Calculated properties

Formula & Space group & Case & Theory & Remark & Result \\
\hline
Hg2Cd2TeSe3 & C2 & temperature: 300 & Boltzmann equation in r2SCAN+rVV10 & - & BTE-calculated mean phonon thermal conductivity κph at 300 K using the r²SCAN functional 0.42 W/mK; 300 K lattice thermal conductivity (LTC) in the lowest-κ direction from r2SCAN Boltzmann transport calculations 0.40 W/mK; max/min LTC anisotropy at 300 K (DFT-r2SCAN + BTE) 1.08; mean relative phonon linewidth at 300 K (BTE, r2SCAN) 7.89 %; Wigner coherence term as a fraction of the total lattice thermal conductivity at 300 K (r2SCAN, Boltzmann transport) 25.00 % \\
Cu2MoTe4 & I-42m, tetragonal & temperature: 300 & Boltzmann equation in r2SCAN+rVV10 & - & BTE-calculated mean phonon thermal conductivity κph at 300 K using the r²SCAN functional 3.68 W/mK; 300 K lattice thermal conductivity (LTC) in the lowest-κ direction from r2SCAN Boltzmann transport calculations 1.32 W/mK; max/min LTC anisotropy at 300 K (DFT-r2SCAN + BTE) 3.68; mean relative phonon linewidth at 300 K (BTE, r2SCAN) 0.98 %; Wigner coherence term as a fraction of the total lattice thermal conductivity at 300 K (r2SCAN, Boltzmann transport) 1.15 % \\
Nb4CoGa & P4/mcc, tetragonal & temperature: 300 & Boltzmann equation in r2SCAN & without scattering by electrons; metallic, and in good metals electrons carry most of the heat; the lattice part leaves out scattering by electrons, so may be too high & BTE-calculated mean phonon thermal conductivity κph at 300 K using the r²SCAN functional 16.00 W/mK; 300 K lattice thermal conductivity (LTC) in the lowest-κ direction from r2SCAN Boltzmann transport calculations 13.78 W/mK; max/min LTC anisotropy at 300 K (DFT-r2SCAN + BTE) 1.48 \\
NaCu15Zn8Sn8S32 & P-4 & temperature: 300 & Boltzmann equation in r2SCAN & - & BTE-calculated mean phonon thermal conductivity κph at 300 K using the r²SCAN functional 5.85 W/mK; 300 K lattice thermal conductivity (LTC) in the lowest-κ direction from r2SCAN Boltzmann transport calculations 5.60 W/mK; max/min LTC anisotropy at 300 K (DFT-r2SCAN + BTE) 1.07; mean relative phonon linewidth at 300 K (BTE, r2SCAN) 2.23 % \\